r2SCAN run on amorphous InGaZnO4 with a low mass density of 5.53 g cm⁻³, O atom (bonded to 2 Ga and 1 Zn; 3.40 Å from the defect) at an O vacancy holding one H (charge +1; as H on metal; the missing O was bonded to 3 In and 1 Zn; nearest metals In at 1.8 Å, In at 2.5 Å, In at 2.8 Å, In at 2.9 Å and Zn at 3.0 Å) (remark: such values missed their lab check; a learned potential made the glass) finished: ¹⁷O quadrupole coupling C_Q (eQV_zz/h) = 4.79 MHz, η (EFG) = 0.81
r2SCAN with semicore states run on amorphous mixed oxide of indium, gallium and zinc in the atomic proportions 1:1:2, O atom (bonded to 1 In and 3 Zn at 1.92 to 2.28 Å), defect-free, quenched sample 2 (remark: such values missed their lab check; a learned potential made the glass) finished: ¹⁷O quadrupole coupling C_Q (eQV_zz/h) = -1.79 MHz
r2SCAN with semicore states run on amorphous In-Zn oxide (In:Zn = 2:1), O atom (bonded to 2 In and 2 Zn at 1.97 to 2.30 Å), defect-free, quenched sample 1 (remark: such values missed their lab check; a learned potential made the glass) finished: ¹⁷O quadrupole coupling C_Q (eQV_zz/h) = 3.41 MHz
LAK on r2SCAN geometries run on amorphous mixed oxide of indium, gallium and zinc in the atomic proportions 3:1:2, O atom (bonded to 3 In and 1 Zn at 2.00 to 2.20 Å), defect-free, quenched sample 2 (remark: such values missed their lab check; a learned potential made the glass) finished: ¹⁷O quadrupole coupling C_Q (eQV_zz/h) = 0.55 MHz
HSE06 on r2SCAN geometries run on glassy Ga2O3, O atom (bonded to 3 Ga; 3.81 Å from the defect) at an O vacancy (charge 0; the missing O was bonded to 3 Ga; nearest metals Ga at 1.5 Å, Ga at 1.6 Å, Ga at 2.5 Å, Ga at 3.3 Å and Ga at 3.3 Å) (remark: such values missed their lab check; a learned potential made the glass) finished: ¹⁷O quadrupole coupling C_Q (eQV_zz/h) = 6.33 MHz
r2SCAN run on amorphous mixed oxide of indium, gallium and zinc in the atomic proportions 4:1:1, O atom (bonded to 3 In and 1 Ga at 1.90 to 2.31 Å), defect-free, quenched sample 4 (remark: such values missed their lab check; a learned potential made the glass) finished: ¹⁷O quadrupole coupling C_Q (eQV_zz/h) = 2.29 MHz, η (EFG) = 0.68
r2SCAN with semicore states run on amorphous mixed oxide of indium, gallium and zinc in the atomic proportions 10:1:1, O atom (bonded to 3 In and 1 Zn at 2.08 to 2.34 Å), defect-free, quenched sample 3 (remark: such values missed their lab check; a learned potential made the glass) finished: ¹⁷O quadrupole coupling C_Q (eQV_zz/h) = 2.84 MHz
HSE06 on r2SCAN geometries run on amorphous In-Ga-O with In:Ga = 1:1, O atom (bonded to 3 In and 1 Ga; 2.88 Å from the defect) at an O vacancy holding one H (charge +1; as H on metal; the missing O was bonded to 3 In; nearest metals In at 2.0 Å, In at 2.1 Å, In at 2.5 Å, Ga at 3.2 Å and In at 3.5 Å) (remark: such values missed their lab check; a learned potential made the glass) finished: ¹⁷O quadrupole coupling C_Q (eQV_zz/h) = 2.28 MHz
r2SCAN with semicore states run on amorphous mixed oxide of indium, gallium and zinc in the atomic proportions 1:1:4, O atom (bonded to 2 Ga and 2 Zn at 1.87 to 2.25 Å), defect-free, quenched sample 4 (remark: such values missed their lab check; a learned potential made the glass; the sign means little, as η is near 1) finished: ¹⁷O quadrupole coupling C_Q (eQV_zz/h) = 2.49 MHz
LAK on r2SCAN geometries run on amorphous mixed oxide of indium, gallium and zinc in the atomic proportions 2:2:1, O atom (of a hydroxyl; neighbours In at 2.17 Å (which has 5 O), In at 2.30 Å (6 O), In at 2.52 Å (6 O); H at 0.992 Å; 0.99 Å from the defect) at interstitial H (charge -1; as a hydroxyl; nearest metals In at 2.6 Å, Ga at 2.7 Å, In at 2.8 Å, In at 2.9 Å and In at 2.9 Å) (remark: such values missed their lab check; a learned potential made the glass; the structure isn't a minimum in HSE06; metals trap two of the electrons, and in HSE06 such forms are almost never as stable as charge +1; includes a lasting rearrangement of the glass) finished: ¹⁷O quadrupole coupling C_Q (eQV_zz/h) = -4.40 MHz, η (EFG) = 0.76
r2SCAN run on amorphous mixed oxide of indium, gallium and zinc in the atomic proportions 4:2:3, O atom (bonded to 3 In; 3.95 Å from the defect) at an O vacancy holding two H (charge +2; as one H on metal and a hydroxyl; the missing O was bonded to 4 In; nearest metals In at 2.1 Å, In at 2.3 Å, In at 2.6 Å, In at 2.6 Å and In at 3.3 Å) (remark: such values missed their lab check; a learned potential made the glass) finished: ¹⁷O quadrupole coupling C_Q (eQV_zz/h) = 2.69 MHz, η (EFG) = 0.19
HSE06 on r2SCAN geometries run on amorphous In-Ga-O with In:Ga = 2:1, O atom (bonded to 2 In and 1 Ga; 3.47 Å from the defect) at interstitial H (charge +1; as a hydroxyl; nearest metals Ga at 2.3 Å, Ga at 2.5 Å, In at 2.7 Å, In at 3.1 Å and In at 3.3 Å) (remark: such values missed their lab check; a learned potential made the glass; includes a lasting rearrangement of the glass) finished: ¹⁷O quadrupole coupling C_Q (eQV_zz/h) = 5.71 MHz
r2SCAN with semicore states run on amorphous In-Zn-O with In:Zn = 1:3, O atom (bonded to 1 In and 4 Zn at 1.99 to 2.31 Å), defect-free, quenched sample 3 (remark: such values missed their lab check; a learned potential made the glass) finished: ¹⁷O quadrupole coupling C_Q (eQV_zz/h) = -1.20 MHz
HSE06 on r2SCAN geometries run on amorphous mixed oxide of indium, gallium and zinc in the atomic proportions 5:1:6, O atom (bonded to 2 In and 2 Zn; 3.01 Å from the defect) at interstitial H (charge -1; as H on metal; nearest metals In at 1.8 Å, Zn at 2.2 Å, Zn at 2.5 Å, Zn at 3.2 Å and In at 3.3 Å) (remark: such values missed their lab check; a learned potential made the glass; usually not the lowest form at this charge) finished: ¹⁷O quadrupole coupling C_Q (eQV_zz/h) = 2.80 MHz
r2SCAN run on amorphous mixed oxide of indium, gallium and zinc in the atomic proportions 1:3:2, O atom (bonded to 3 Ga at 1.86 to 1.89 Å), defect-free, quenched sample 5 (remark: such values missed their lab check; a learned potential made the glass) finished: ¹⁷O quadrupole coupling C_Q (eQV_zz/h) = 6.18 MHz, η (EFG) = 0.48
LAK on r2SCAN geometries run on amorphous In-Ga-Zn oxide (In:Ga:Zn = 2:3:1), O atom (neighbours Ga at 1.94 Å (which has 6 O), Ga at 1.97 Å (5 O), In at 2.06 Å (5 O); 2.81 Å from the defect) at an O vacancy (charge 0; the missing O was bonded to 2 In and 1 Ga; nearest metals In at 2.2 Å, In at 2.3 Å, Ga at 2.9 Å, In at 3.0 Å and Zn at 3.4 Å) (remark: such values missed their lab check; a learned potential made the glass; it may ionize in a larger cell) finished: ¹⁷O quadrupole coupling C_Q (eQV_zz/h) = 4.05 MHz, η (EFG) = 0.29